First-principles data

According to DFT-PBEsol, orthorhombic WCoPtNi (#47) (on the lattice of FeCoPtNi) has a mean NN distance of 2.548 angstrom and a mean distance d_avg of the 12 nearest atoms from the W site of 2.570 angstrom.